Compound	Space group	System	Theory	Remark	Result
nitrogen substituting for oxygen in amorphous indium gallium zinc oxide (In:Ga:Zn = 1:3:2)	-	-	DD-PBE0	a learned potential made the glass; not checked against measurements, and a related check on crystals missed; a single hole may be bound too weakly	standard deviation over sites of the effective correlation energy U 0.72 eV
dissociation of SiCl3(NCO)⁺ into SiCl3⁺ and NCO in the gas phase	-	-	ωB97M-V//ωB97X-D3(BJ)	not checked against measurements	dissociation energy (T = 0 K) 1.71 eV
amorphous In-Ga-Zn oxide (In:Ga:Zn = 5:1:6)	-	O atom (bonded to 1 Ga and 2 Zn; to 2 In, 1 Ga and 1 Zn without the defect; 2.79 Å from the defect) at an O vacancy (charge +2; the missing O was bonded to 1 In, 1 Ga and 1 Zn; nearest metals Zn at 2.4 Å, Ga at 2.7 Å, In at 2.8 Å, Zn at 3.2 Å and Zn at 3.3 Å)	DFT (r2SCAN)	such values missed their lab check; a learned potential made the glass	electric quadrupole coupling constant C_Q of the O-17 nucleus 4.07 MHz; asymmetry parameter of the nuclear quadrupole interaction 0.70
In	I4/mmm, No. 139	[010](001) slip	RPBE on r2SCAN geometries	not checked against measurements	unstable stacking-fault energy, relaxed only along the normal 43.7 mJ/m²
the reaction cyclo[CH(O)CHCHCHCHCH]* → cyclo[CCHCH(O)CHCHCH]* + H* on Ir(111)	-	-	optB88-vdW//rev-vdW-DF2	the same calculation in rev-vdW-DF2 missed its lab check	Ea from the adsorbed reactant 1.11 eV
the reaction TaNI4* → TaI4* + N* on N-terminated ε-TaN(10-11)	-	-	r2SCAN+rVV10//rev-vdW-DF2	this method puts whole depositions too far uphill	reaction energy E_rxn, non-interacting separate adsorbates 0.73 eV
uncharged aqueous species [Ti(C6H5O)(OH)3(H2O)]	-	trigonal bipyramidal, singlet, ligand bound by 1 phenolic O; ligand, in any protonation state: phenolate	B3LYP-D4/C-PCM with 12 explicit outer waters	-	mean bond length from Ti to the ligand's phenolic O 1.888 Å; Ti–O(H) bond length (avg.) 1.845 Å; average Ti–OH₂ bond length 2.179 Å; total number of HBs donated to the outer solvating waters 5; H-bond count with outer waters (solute as acceptor) 4
atomic H adsorbed on fluorinated monoclinic ZrO2(-111), with 18.0 F per nm²	-	coverage 0.75 per nm²	ωB97M-V//r2SCAN+rVV10	not checked against measurements; the surface is metastable, as it has a lower form; a bond of the surface opens	adsorption energy, defined as E(adsorbate/surface) − E(surface) − E(free adsorbate) -0.91 eV; energy of adsorption from half an isolated H2 molecule 1.44 eV
substitution equilibrium [Au(H2O)4]³⁺ + Cl⁻ ⇄ [AuCl(H2O)3]²⁺ + H2O in aqueous medium	-	-	r2SCAN-D4/SMD//B3LYP-D4 with 12 explicit outer waters	the same calculation in ωB97M-V/SMD missed its lab check; the method's mean absolute error on like measurements is 1.9 log units	binding constant expressed as log10 K at 25 °C 7.6
a-SiCN:H with 21 at.% H (modeled as Si46N32C26H28)	-	reaction Si-C + HF → Si-F + H-C of one molecule with one Si-C bond, for a single bond of 1.91 Å chosen as representative, the attacked Si having 2 N and 2 C nearest neighbours and the leaving C having 1 H and 3 Si at 97°, 112° and 127° to the bond, molecule adjacent prior to reaction	r2SCAN+rVV10	the glass is a bond-switching model	Si···C separation of the attacked centre and the leaving atom 1.90 Å; Si–F distance (attacked atom to the molecule's F) 3.88 Å; interatomic distance between the reacting molecule's F and the migrating H 0.99 Å; C(leaving)–H(transferred) distance 3.54 Å
amorphous HfO2 with 6.7 OH per 100 Å² of surface	-	reaction PCl3 → PCl2* + Cl*, 1.19 nm² supercell, gas pressure 10 Pa	transition-state theory on HSE06-D3(BJ)//r2SCAN+rVV10	r2SCAN+rVV10 missed its lab check on sticking probabilities; an unconfirmed saddle; one patch of a glass that a learned potential made; other bonds change too; the product can fall back, so it assumes a further step that takes 1 s; with estimated vibrations	log10 of the net rate per site in s⁻¹ at 150 °C, ignoring competing reactions 4.2; log10 of the net rate per site in s⁻¹ at 250 °C, ignoring competing reactions 3.4; log10 of the net rate per site in s⁻¹ at 350 °C, ignoring competing reactions 2.7; log10 of the net rate per site in s⁻¹ at 450 °C, ignoring competing reactions 1.9
Cu	Fm-3m, No. 225	interstitial B paired with Ru substituting for Cu, 108-atom host supercell	DFT (r2SCAN)	not checked against measurements; the lone B has another site of nearly the same energy; only an order of magnitude, with no vibrational entropy	base-10 logarithm of the mass-action constant for pair formation at 100 °C (dilute solution, concentrations per host atom) 12.4; base-10 logarithm of the mass-action constant for pair formation at 400 °C (dilute solution, concentrations per host atom) 7.2
interstitial hydrogen in amorphous indium silicon oxide (In:Si = 5:1)	-	charge +1, hydroxyl O bonded to In at 2.12 and 2.17 Å, next O at 1.74 Å from H	DFT (r2SCAN)	a learned potential made the glass; this method's wavenumbers just missed their lab check	harmonic ν(O-H) 3155 cm^-1; O–H bond distance 0.994 Å; net atomic charge of H from Bader analysis 0.62 e
ZnO	-	Li_{Zn} center, most stable configuration of each charge state	hybrid DFT (HSE06)	not checked against measurements	relaxation volume ΔV_rel of the 0 charge state -3.8 Å3
B-substituted wurtzite AlN (16.7% cation-site substitution)	-	(0001) film, +3% biaxial strain, one Al40B8N48 SQS, single-domain	r2SCAN+rVV10	not checked against measurements	piezoelectric stress constant e33 2.21 C/m2; piezoelectric stress constant e31 -0.19 C/m2; piezoelectric stress constant e15 0.05 C/m2; e31,f piezoelectric coefficient of a substrate-clamped film -0.94 C/m2
a-InGaZnO4 (cooling rate 270 K/ps)	-	In atom (bonded to 5 O and 1 H; to 6 O without the defect; 1.98 Å from the defect) at an O vacancy holding two H (charge 0; as two H on metals; the missing O was bonded to 2 In and 2 Ga; nearest metals Ga at 1.8 Å, In at 2.1 Å, Ga at 2.4 Å, In at 2.5 Å and In at 3.6 Å)	DFT (r2SCAN)	such values missed their lab check, which had only other elements; a learned potential made the glass; the sign means little, as η is near 1	quadrupole coupling constant C_Q of ¹¹⁵In -133 MHz; asymmetry parameter of the nuclear quadrupole interaction 0.93